Calculated properties

HSE gives a substitutional N impurity at the O site (N_O) in baddeleyite-type HfO2 (Wyckoff 4e, first shell of 3 Hf + 1 O, mean neighbour distance 2.19 Å, atoms exchanged with the pure elements) (remark: not checked against measurements) a defect formation energy with E_F halfway between the VBM and CBM of 4.91 eV, a favored charge state for the Fermi level at the gap center of -1 e, a formation energy (charge +4, Fermi level at VBM) of -0.38 eV, a formation energy (charge +3, Fermi level at VBM) of 0.80 eV, a formation energy (charge +2, Fermi level at VBM) of 2.25 eV and a formation energy (charge +1, Fermi level at VBM) of 3.85 eV.